First-principles data

formula & space group & system & functional & result & observed \\
\hline
tetragonal magnesium orthosilicate & I$\bar{4}$2d & - & RS-DDH & computed band-gap energy 8.25 eV & Mg2SiO4 (forsterite, olivine, Pnma): band gap = 8.8 eV (approximate) \\
orthorhombic strontium orthostannate & Pbam & - & r²SCAN & ΔE$_f$ -2.61 eV/atom & - \\
trigonal Ga$_3$As$_2$Sb & P3m1 & using the Al$_3$As$_2$Sb cell parameters & r2SCANh & computed band-gap energy 0.34 eV & - \\
orthorhombic RuV$_5$ & Cmmm & - & PBEsol & elastic-constant Debye temperature T$_D$ 445.6 K & - \\